First-principles data

[r2SCAN] trigonal barium copper zinc phosphide Ba3Cu2Zn2P4 [#164]: electron occupation of the 5p subshell per barium atom = 6.0, occupied Ba 5p band centre relative to EF = -13.86 eV, electron occupation of the 3d subshell per copper atom = 9.8, occupied Cu 3d band centre relative to EF = -3.17 eV, electron occupation of the 3d subshell per zinc atom = 10, occupied Zn 3d band centre relative to EF = -7.66 eV
[r2SCAN+rVV10] C6H6Cl2CuN4 [P21]: N–H nearest-neighbor distance = 1.02 Å, C–H nearest-neighbor distance = 1.08 Å, C–N nearest-neighbor distance = 1.33 Å, Cu–N nearest-neighbor distance = 2.00 Å, Cu–Cl nearest-neighbor distance = 2.26 Å, H–Cl nearest-neighbor distance = 2.27 Å
[r2SCAN+U] monoclinic Sr2Mn(BO3)2 [#12]: average Bader volume of Sr = 16.0 Å³, average Bader volume of Mn = 9.8 Å³, average Bader volume of B = 1.6 Å³, average Bader volume of O = 14.2 Å³
[r2SCAN] orthorhombic intermetallic SrLaAg4 [#71]: electron occupation of the 5d subshell per lanthanum atom = 2.3, occupied La 5d band centre relative to EF = -2.02 eV, electron occupation of the 4f subshell per lanthanum atom = 0.1, occupied La 4f band centre relative to EF = -1.92 eV, electron occupation of the 4d subshell per silver atom = 9.8, occupied Ag 4d band centre relative to EF = -5.05 eV